{"compound": "gaseous [FeI2]2", "method": "PBE0-D3(BJ)", "remark": "a ground state's spin is unsure", "energy of the nonet relative to the singlet [kJ/mol]": 11.9}